DFT results

a-InGaZnO (In:Ga:Zn = 5:1:3), O atom (bonded to 2 In and 2 Zn; 2.73 Å from the defect) at an O vacancy (charge +2; the missing O was bonded to 2 In and 2 Zn; nearest metals In at 2.3 Å, In at 2.5 Å, Zn at 2.5 Å, Zn at 2.7 Å and Zn at 2.8 Å) | r2SCAN (remark: such values missed their lab check; a learned potential made the glass; includes a lasting rearrangement of the glass) | nuclear quadrupole coupling constant C_Q of ¹⁷O: -3.51 MHz | EFG asymmetry parameter η: 0.23
oxygen interstitial (O_i) in amorphous In-Zn oxide with In:Zn = 5:1, mean over 3 sites with 3 In around the defect's anion, Fermi level at the conduction band minimum, against ½O2 | HSE06 (remark: a learned potential made the glass; not checked against measurements, and a related check on crystals missed) | energy required to form the defect in charge state -2: -0.41 eV
Al3InP4 (P-43m, No. 215), yttrium-for-indium substitution, alloy with an ordered atomic arrangement | DD-RSH-CAM | only thermodynamically stable charge state: 0.00 e
Pca2₁ HfO2 with La on 3.12% and V on 3.12% of the cation sites, stress-free, one SQS (Hf30LaVO64), homogeneous switching, polar layers become spacers and spacers become polar | LDA (remark: not checked against measurements; another path to the same state is lower) | ferroelectric switching barrier: 104.7 meV per formula unit
alpha-Al2O3 (R-3c), Hf on Al's site next to Zr on Al's site, charge +1, spin 1/2, about C3 symmetry, nucleus: Hf with 6 O at 2.00 to 2.13 Å, part of the defect, 2.75 Å from the atom with the most spin | DD-PBE0 on HSE06 geometries (remark: hardly checked against measurements for such a metal; the orbital term is left out, and may be large; the isotropic part lacks core polarization) | Hf-177 isotropic HFCC: 2.29 MHz | ¹⁷⁷Hf anisotropic hyperfine parameter b (A∥ = a + 2b): 3.95 MHz
bilayer of α-In2Se3-type Al2Se3 (fourfold side up) on α-In2Se3-type Al2Se3 (fourfold side down) midway between AbBcA BaCcB and AbBcA CbAaC stacking, stacking listed bottom to top, anions in uppercase | LDA (remark: not checked against measurements) | relative stacking energy (AbBcA BaCcB set to zero): 14.10 meV per unit cell | vdW gap d_vdW (atomic plane to atomic plane): 3.262 Å
first transition state in the aqueous cleavage of the Si-O bond of SiF3-OAl(OH)3⁻ (a cluster model of a silicate of Al) by OH⁻, 3 further explicit waters, etchant at 1 mol/L, associative path; at this point: Si-O forms | B3LYP-D4/C-PCM (remark: continuum solvation is poor at so high a charge) | Si–O(leaving group) distance: 1.569 Å | imag. freq. (abs. value): 187 1/cm | incipient Si–O bond length: 2.215 Å | angle between the incoming and leaving groups at the reaction center: 88 °
gaseous SbCl2(NEt2), name: dichloro(diethylamido)antimony | ωB97M-V//ωB97X-D3(BJ) | N(2p) character of the hole left by vertical ionisation: 69 % | C(2p) character of the hole left by vertical ionisation: 11 % | H(1s) character of the hole left by vertical ionisation: 8 % | Cl(3p) character of the hole left by vertical ionisation: 6 % | RMS radius of the orbital vacated by vertical ionization: 1.7 Å
the reaction SiH3CH3* → SiH2CH3* + H* on Si-terminated PtSi(011) (axes b < a < c) precovered with 3.8 CH2CHCH2 per nm², 1.58 nm² cell | harmonic transition-state theory on RPBE//rev-vdW-DF2 | log10 of the site-normalized backward rate constant in s⁻¹ at unit coverages, 300 °C: -3.9 | log10 γ (reaction probability per gas-phase collision with the surface, no blocking by the layer, 300 °C): -18.6
β-Si3N4(0001) termination carrying 6.0 NH2 + 6.0 NH per nm², C atom (in a molecule with no bond to the surface; bonded to 3 H and C; one of 6 alike) of intact adsorbed Mo(NtBu)2(NMe2)2, surface coverage 0.67 nm⁻² | HSE06 ΔSCF on r2SCAN+rVV10 geometries (remark: not checked against measurements) | core-level C 1s binding-energy shift (relative to C bonded to 3 H and C in gaseous Mo(NtBu)2(NMe2)2): -0.43 eV
the reaction N2O* → NO* + N* on Rh(111) precovered with 9.9 O per nm², 1.01 nm² cell | rev-vdW-DF2 (remark: this method missed its lab check on clean surfaces' barriers; the barrier may be far too high, as the path may not begin at the reactant's lowest pose; the layer rearranges into a higher form than its reference, and a lower one may exist; the search may have missed a lower arrangement of the layer; the saddle is mainly another motion than the bond's breaking) | forward barrier Ea,fwd, referenced to the adsorbed reactant: 1.48 eV | transition-state energy relative to the gas-phase reactant: 1.26 eV
the gas-phase dissociative ionization e⁻ + Fe(OAc)3 → Fe(OAc)2⁺ + OAc + 2 e⁻ | B2GP-PLYP-D3(BJ)//ωB97X-D3(BJ) (remark: not checked against measurements) | thermochemical threshold Eth(0 K): 11.07 eV
reaction Al(dmap)Cl* → Al(dmap)* + Cl* on Al/Cu-terminated η2-CuAl(001) (axes b < c < a), dmap: 1-dimethylamino-2-propoxide | harmonic transition-state theory on r2SCAN+rVV10//rev-vdW-DF2 (remark: the same calculation in rev-vdW-DF2 missed its lab check on barriers; the saddle has no imaginary mode on a rigid slab) | log10(k1/s⁻¹), forward step, T = 200 °C: 7.2 | log10(k1/s⁻¹), forward step, T = 300 °C: 8.1 | log10(k1/s⁻¹), forward step, T = 400 °C: 8.7 | log10 of the site-normalized backward rate constant in s⁻¹ at unit coverages, 300 °C: 9.0
aqueous oxidation of the Si-C bond in SiF3-CH2SiH3, a cluster model of SiC or SiCO, by H2O2, extra explicit H2O: 3, etchant: 1 mol/L, reaction type: multistep oxidation | ωB97M-V/SMD//B3LYP-D4 (remark: this method missed its lab check) | relative electronic energy of the pre-reactive complex (separated reactants set to zero): -21.2 kJ mol⁻¹ | electronic energy of the first transition state (Si–O bond formation with hydrogen transfer) with respect to the isolated reactants: -7.4 kJ mol⁻¹ | electronic energy of the adduct intermediate relative to the separated reactants: -10.6 kJ mol⁻¹ | ΔEel(separated reactants → product complex): -347.4 kJ mol⁻¹
CH2CHNH2* on Al-terminated NiAl(100) | rev-vdW-DF2 (remark: this method missed its lab check on binding energies) | harmonic Gibbs free energy of adsorption at 10 Pa and 200 °C: -1.17 eV | harmonic Gibbs free energy of adsorption at 10 Pa and 300 °C: -0.88 eV | harmonic Gibbs free energy of adsorption at 10 Pa and 400 °C: -0.60 eV
cleavage of hydrogen from surface-bound CH3NH2, with CH2NH2 and H both staying adsorbed, on Mo5Si3(110) terminated by silicon | rev-vdW-DF2 | transition-state C–H bond length for the bond being broken: 1.58 Å | rigid-slab imaginary frequency at the first-order saddle point, given as a positive number: 959 1/cm | net Bader charge of the adsorbate at the transition state: -0.27 e | zero-point vibrational energy correction to the forward reaction barrier: -0.15 eV
GaS monolayer on a polar single-layer CuBiP2S6 substrate, polar layer strained into a √3×√3 on 1×1 coincidence cell at 30° rotation, its side without copper facing GaS and its dipole pointing the opposite way | optB86b-vdW (remark: not checked against measurements) | theoretical energy gap: 1.98 eV
silicon vacancy close to the Si(001)/Si2N2O interface, 0.9 Å into the Si from interface 1, at a site bonded to 2 N + 2 Si | HISS (remark: one site in one model; one charge is only metastable; a nearby site is lower; a lower state of another sort isn't counted; includes a wider rearrangement of the stack; the carrier is trapped on other atoms nearby; its rebonding leaves an atom further out short of a bond; the same calculation in HSE06 missed its lab check) | Et − Ev (-1/-2), Si: 1.61 eV
neighbouring Nb_Mo + C_S defect pair in a free-standing 2H-MoS2 monolayer | dielectric-dependent range-separated hybrid r2SCAN (remark: a charge is only barely stable; such values missed their lab check) | trap level Et − Ev (-/2-): 2.74 eV | trap depth Ec − Et (-/2-): 0.01 eV | (-1/-2) charge transition level relative to the vacuum level: -3.92 eV
non-crystalline In-Ga oxide of metal composition In:Ga = 3:1, In atom (bonded to 6 O; 3.74 Å from the defect) at interstitial H (charge -1; as H on metal; nearest metals In at 1.8 Å, Ga at 2.1 Å, In at 2.7 Å, In at 2.9 Å and In at 3.3 Å) | r2SCAN (remark: such values missed their lab check, which had only other elements; a learned potential made the glass; usually not the lowest form at this charge; the sign means little, as η is near 1) | QCC C_Q for In-115: -114 MHz | EFG asymmetry parameter η: 1
wurtzite aluminum nitride (P63mc, No. 186), arsenic-for-aluminum substitution, defect charge -1, spin moment 1 μB, n_def = 1×10²⁰ cm⁻³, scattering by free carriers excluded, direction-averaged | PBEsol (partly with r2SCAN force constants) + T-matrix and Boltzmann transport (remark: the same calculation in r2SCAN missed its lab check on dopants that give free carriers; the defect's scattering is probably a little low; leaves out scattering by the defect's spin or reorientation; from a small supercell, whose images affect the defect strongly) | κL (300 K, defect IFC perturbation only): 114 W m⁻¹ K⁻¹
fully dehydroxylated α-quartz SiO2(0001) (siloxane-terminated), band of the rock of CH3 bonded to Si (the highest in wavenumber of 3 such; 3 modes per cell) at the reacting site after the step SiMe3(NMe2) → SiMe3* + NMe2*, 1.4 nm² per periodic cell | r2SCAN+rVV10 (remark: the product may have lower forms) | relative contribution of the named vibration to the band: 73 %
non-crystalline As2Se3, reaction As-Se + HF → As-F + H-Se of one molecule with one As-Se bond, attack on As bonded to 3 Se, cleaving one typical 2.4 Å bond to Se that bridges 2 As at 106° | transition-state theory on r2SCAN+rVV10 (remark: not checked against measurements; a learned potential made the glass; the highest of 2 saddles; a higher saddle may lie on the way; no tunnelling or back reaction) | decadic logarithm of the kinetic prefactor in s⁻¹ with the zero-point vibrational term at 900 °C: 12.7
zircon-type hafnium orthosilicate, defect pair of a silicon antisite on the hafnium site and a silicon antisite on the hafnium site, most stable geometry for each charge state | HSEsol (remark: the supercell may bias an open shell's anisotropy; not checked against measurements) | algebraically smallest eigenvalue of Pij, the elastic dipole tensor, in the +1 charge state with EF at the valence-band edge (positive if the crystal expands): 7.7 eV | second-largest principal value of the elastic dipole tensor Pij at q = +1 with the Fermi level at the valence band edge (positive sign for expansion): 13.8 eV | maximum eigenvalue of the elastic dipole tensor Pij for q = +1 and EF = E_VBM (positive = expansive): 24.2 eV